Calculated properties

formula; symmetry; theory; result
Cl8Fe2LiTl; C2/m; r²SCAN+U+rVV10 shifted to the HSE06 gap; "refractive index (589 nm, nearly ⊥ bc plane) 1.92; index of refraction for b-polarized light (589 nm) 1.94; refractive index n for 589 nm light polarised at 6° to the c axis 1.98"
O8Rb3SnTl3; R-3m; r²SCAN shifted to the HSE06 gap; "no(589 nm) 2.14; index of refraction along c at a wavelength of 589 nm 1.98"
BaCu2SSe3Si; P1; r²SCAN+rVV10 shifted to the HSE06 gap; "refractive index at 589 nm nearly normal to the ab plane 2.46; 589 nm refractive index along an indicatrix axis inclined at 30° to a 2.74; 589 nm refractive index along an indicatrix axis inclined at 60° to a 2.79"
C15H15N3S; P-1; r²SCAN+rVV10 shifted to the HSE06 gap; "refractive index n for 589 nm light polarised at 51° to the c axis 1.66; 589 nm refractive index along an indicatrix axis inclined at 46° to a 1.99; refractive index n at 36° from [010] (λ = 589 nm) 2.27"
NbO6PbV; P3; r²SCAN shifted to the HSE06 gap; "no(589 nm) 2.52; index of refraction along c at a wavelength of 589 nm 2.30"
In2IrO6; Pnnm; r²SCAN shifted to the HSE06 gap; "refractive index na at 589 nm 2.76; index of refraction for b-polarized light (589 nm) 4.75; index of refraction along c at a wavelength of 589 nm 2.41"
Br8Na3Tl3V; R-3m; r²SCAN+U+rVV10 shifted to the HSE06 gap; "no(589 nm) 1.93; index of refraction along c at a wavelength of 589 nm 2.03"
F12In2OZr3; R-3m; r²SCAN shifted to the HSE06 gap; "no(589 nm) 1.80; index of refraction along c at a wavelength of 589 nm 1.81"